First-principles data

| Formula | Case | Theory | Remark | Result |
|---|---|---|---|---|
| amorphous In-Zn oxide (In:Zn = 1:2) | Zn atom (bonded to 4 O; 3.98 Å from the defect) at interstitial H (charge -1; as H on metal; nearest metals Zn at 1.6 Å, Zn at 1.7 Å, In at 2.8 Å, Zn at 2.8 Å and Zn at 3.3 Å) | r2SCAN | such values missed their lab check; a learned potential made the glass; usually not the lowest form at this charge | ⁶⁷Zn quadrupolar coupling constant C_Q -10.1 MHz; quadrupole asymmetry parameter η 0.78 |
| amorphous Ga-Zn oxide (Ga:Zn = 1:5) | Zn atom (bonded to 4 O; 3.30 Å from the defect) at interstitial H (charge +1; as a hydroxyl; nearest metals Ga at 2.5 Å, Zn at 2.6 Å, Zn at 2.9 Å, Zn at 2.9 Å and Zn at 3.0 Å) | HSE06 on r2SCAN geometries | such values missed their lab check; a learned potential made the glass | ⁶⁷Zn quadrupolar coupling constant C_Q -20.3 MHz |